Crystal	Case	Functional	Remark	Result
gas-phase formation of Nb(NH$_2$NH)(CH$_3$)$_3$Cl and HCl from Nb(CH$_3$)$_3$Cl$_2$ and N$_2$H$_4$ by protonolysis	-	ωB97X-D3(BJ)	-	Nb-Cl distance (reacting bond in the first reactant) 2.32 Å; Nb-Cl Mayer bond order (reacting bond in the first reactant) 1.15; Hirshfeld charge on the Nb in the first reactant 0.79 e; H-N distance (reacting bond in the second reactant) 1.02 Å; H-N Mayer bond order (reacting bond in the second reactant) 0.99
bare Ru(0001) slab	C atom (bonded to 3 H and N; one of 8 alike) of intact adsorbed Hf(NMe2)4, coverage 0.99 per nm²	r2SCAN ΔSCF on r2SCAN+rVV10 geometries	not checked against measurements	core-level C 1s binding-energy shift (relative to C bonded to 3 H and N in gaseous Hf(NMe2)4, a mean over 8 such atoms, after adding the adsorbate-free surface's work function) -0.36 eV; initial-state part of the C 1s shift (relative to C bonded to 3 H and N in gaseous Hf(NMe2)4, a mean over 8 such atoms, after adding the adsorbate-free surface's work function) 2.07 eV; final-state (screening) part of the C 1s shift (relative to C bonded to 3 H and N in gaseous Hf(NMe2)4, a mean over 8 such atoms, after adding the adsorbate-free surface's work function) -2.43 eV
NO on fluorinated wurtzite ZnO(10$\bar{1}$0) with 11.9 F/nm²	coverage 0.75 per nm², intact	r2SCAN+rVV10	not checked against measurements; the gap nearly closes, so it's sensitive to the cell and method; the surface is metastable, as it has a lower form	adsorption energy (negative if bound) -0.40 eV
second transition structure along the aqueous pathway for H3O⁺-assisted Nb–O scission by HF in Nb2O5 modeled as a NbO(OH)2-ONbO(OH)2 cluster	3 further explicit waters, etchant at 1 mol/L, its parts already together, a path on which the metal first binds the new group; at this point: Nb-O breaks	B3LYP-D4/C-PCM	-	magnitude of the imaginary frequency 48 cm-1